Calculated properties

Within r²SCAN, B1 C1 Co4 Sc2 Si2 (No. 38) is found to have a mean distance from C to its 5 nearest neighbours of 2.039 Å.